Simulation summary

## Y2OTe2 in Ibam
r2SCAN+rVV10 results
electron effective mass: 0.38 m_e

## CaScAgIn in F-43m
r2SCAN meta-GGA results
unscreened plasma energy of free electrons: 4.38 eV
lowest plasmon: 11.53 eV
plasmonic quality −ε1/ε2 at 633 nm: 0.08
sunlight absorbed by an opaque piece: 46 %
daylight through a 10 nm film: 39 %
mean interband ε2 from 800 to 2500 nm: 21

## CuScSnS3 in Cmcm
r2SCAN meta-GGA results
electrons per atom (filled shells, S 3p): 4.8
band centre from the valence band top (filled shells, S 3p): -3.44 eV

## Ti4VPd in C2/m
r2SCAN meta-GGA results
elastic constant (C46): 2.0 GPa

## CaZn2Ti8O19 in P1
r2SCAN meta-GGA results
mean Bader charge (Ca): 1.66 e
mean Bader charge (Zn): 1.39 e
mean Bader charge (Ti): 2.35 e
mean Bader charge (O): -1.22 e

## ZrFePt2 in I4/mmm
r2SCAN meta-GGA results
permittivity at 633 nm (ε1): 5.5
permittivity at 633 nm (ε2): 29

## Nb3Mo2Ir in Cmmm
r2SCAN meta-GGA results
interband ε2 (3 eV): 19
interband ε2 (5 eV): 18

## PdSnSe in P213
r2SCAN meta-GGA results
states at the Fermi level: 0.12 per eV per atom

## Ni8PtP2 in Cm
r2SCAN meta-GGA results
field gradient Vzz (P): 3.03 ×10²¹ V/m²
field gradient's asymmetry (P): 0.51

## CrZrSe4 in P2/m
r2SCAN+rVV10 results
site moments (Cr): 2.73 μB

## C12H14Cl2N2O8 in P-1
r2SCAN+rVV10 results
shear modulus: 6.7 GPa
Young's modulus: 17.9 GPa
Poisson ratio: 0.32
density: 1.72 g/cm³
hydrostatic bulk modulus: 16.5 GPa
universal anisotropy index: 3.2

## Sr8Ag3Au2 in Cmmm
r2SCAN meta-GGA results
absorption of a small sphere in water (400 to 700 nm): 56 μm²/μm³
absorption of a small sphere in water (700 to 1350 nm): 6.8 μm²/μm³